## CdHgZn2Se4 (P1), neutral Hg vacancy, 32-atom cell
DFT-PBEsol results
remark: doubtful
net magnetic moment of the simulation cell (spin only): 0.326 μB
largest local magnetic moment (spin contribution): 0.057 μB